When Hf0.5Zr0.5O2 (Pca2₁) (Hf16Zr16O64 SQS (one configuration), (101) film strained biaxially by +1%, collective polarization reversal with role reversal of polar and spacer layers) is calculated with r²SCAN+rVV10 (remark: another path to the same state is lower), the volume per cation site (TS) is 35.92 Å^3 and the computed energy band gap (at the transition state) is 5.01 eV.
When GaN in the flat-layer P6_3/mmc-type hexagonal structure (planarity imposed), with Zn on 16.7% and Zr on 16.7% of cation sites (εxx = εyy = 0% referred to the wurtzite phase's (0001) plane, one SQS realization, Ga32Zn8Zr8N48) is calculated with r²SCAN+rVV10, the cell volume per cation is 23.14 Å^3, the c/a lattice parameter ratio is 1.533 and the average biaxial film stress σf (compressive negative) is -16.0 GPa.
When polar orthorhombic Hf0.5Zr0.5O2 (Pca2₁) with N on 3.12% of anion sites, charge-compensated by vacancies on 1.56% of O sites ((111) film, εxx = εyy = +2%, single SQS cell (Hf16Zr16O61N2)) is calculated with r²SCAN+rVV10, the cell volume per cation is 34.41 Å^3, the avg. polar displacement of anions vs. ideal fluorite lattice sites is 0.255 Å and the average biaxial film stress σf (compressive negative) is 6.9 GPa.
When polar Pca2₁ Hf0.5Zr0.5O2 with cation-site fractions of 6.25% La and 6.25% Ta ((001) film, εxx = εyy = +2%, single SQS cell (Hf14Zr14La2Ta2O64)) is calculated with r²SCAN+rVV10, the cell volume per cation is 35.11 Å^3, the avg. polar displacement of anions vs. ideal fluorite lattice sites is 0.249 Å and the average biaxial film stress σf (compressive negative) is 7.5 GPa.
We ran r²SCAN+rVV10 on the polar orthorhombic Pca21 phase of ZrO2 in which aluminum replaces 6.25% of the cations, filling consecutive cation planes normal to c one at a time, and 1.56% of the oxygen atoms are removed for charge balance (variable-cell relaxation to zero stress, Zr30Al2O63 supercell) and found that its cell volume per cation is 33.66 Å^3 and its avg. polar displacement of anions vs. ideal fluorite lattice sites is 0.250 Å.
We ran r²SCAN+rVV10 on polar orthorhombic (Pca21) Hf0.5Zr0.5O2 with Ba on 3.12% of the cation sites and W on 3.12% of the cation sites (stress-free, one quasi-random Hf15Zr15BaWO64 cell, lowest unconstrained path found for polarization reversal in 32 formula units) and found that its volume per cation site (TS) is 33.99 Å^3 and its computed energy band gap (at the transition state) is 3.25 eV.
When polar orthorhombic (Pca21) HfO2 with Y on 6.25% of the cation sites and Ta on 6.25% of the cation sites (clamped to the polar phase's (001) plane at -2% biaxial strain, in its own lowest orientation, one quasi-random Hf28Y2Ta2O64 cell) is calculated with r²SCAN+rVV10, the cell volume per cation is 33.26 Å^3 and the average biaxial film stress σf (compressive negative) is -0.7 GPa.
When polar Pca2₁ ZrO2 with cation-site fractions of 3.12% Si and 3.12% Sn (fully relaxed at zero stress, one Zr30SiSnO64 special quasirandom structure, uniform switching path that exchanges the polar and spacer layers) is calculated with r²SCAN+rVV10, the volume per cation site (TS) is 34.05 Å^3 and the computed energy band gap (at the transition state) is 4.37 eV.
We ran r²SCAN+rVV10 on zinc-blende AlN co-doped with 2.08% Ti on the cation sublattice and 2.08% C on the anion sublattice (zero pressure, one Al47TiCN47 SQS) and found that its cell volume per cation is 20.92 Å^3.
When Pca21-phase ZrO2 with scandium on 6.25% of its cation sites, 1.56% of its O sites vacant to compensate and a further 3.12% vacant without compensation (cell relaxed to zero stress, single Zr30Sc2O61 SQS, all units switched together through Pbcm, oxygen penetrating the cation planes) is calculated with r²SCAN+rVV10, the volume per cation site (TS) is 32.73 Å^3 and the computed energy band gap (at the transition state) is 1.02 eV.
We ran r²SCAN+rVV10 on Hf0.5Zr0.5O2:Mg (Pca2₁, 6.25% cation-site substitution, 3.12% of O sites vacant for charge balance) ((111) film, εxx = εyy = -2%, single SQS cell (Hf15Zr15Mg2O62)) and found that its cell volume per cation is 32.77 Å^3, its avg. polar displacement of anions vs. ideal fluorite lattice sites is 0.246 Å and its average biaxial film stress σf (compressive negative) is -7.3 GPa.
We ran r²SCAN+rVV10 on Li/Sc co-doped rocksalt ZnO with 16.7% Li and 16.7% Sc on the cation sites (zero pressure, one Zn32Li8Sc8O48 SQS) and found that its cell volume per cation is 19.42 Å^3.
When HfO2:La (Pca2₁, 6.25% cation-site substitution, 1.56% of O sites vacant for charge balance) ((111) film biaxially strained by +3%, one Hf30La2O63 SQS, P reversal in 32 f.u., lowest path found, path unconstrained) is calculated with r²SCAN+rVV10, the volume per cation site (TS) is 34.95 Å^3 and the computed energy band gap (at the transition state) is 3.63 eV.
We ran r²SCAN+rVV10 on arsenic-substituted Al0.75Sc0.25N in the wurtzite structure at an anion-site concentration of 4.17% (0 GPa, one Al36Sc12N46As2 quasirandom supercell, lowest of the unconstrained ferroelectric switching paths found, 48 formula units) and found that its volume per cation site (TS) is 23.51 Å^3, its axial ratio c/a of the saddle-point configuration is 1.561 and its computed energy band gap (at the transition state) is 2.77 eV.
When Mg-doped rocksalt AlN with 12.5% cation substitution and charge-compensating vacancies on 4.17% of the nitrogen sites (zero pressure, one Al42Mg6N46 SQS) is calculated with r²SCAN+rVV10, the cell volume per cation is 16.99 Å^3.
When wz-ZnO with a cation-site Cd concentration of 25% ((0001) film biaxially strained by +2%, one Zn36Cd12O48 SQS, P reversal in 48 f.u., lowest path found, path unconstrained) is calculated with r²SCAN+rVV10, the volume per cation site (TS) is 25.75 Å^3, the axial ratio c/a of the saddle-point configuration is 1.532 and the computed energy band gap (at the transition state) is 0.81 eV.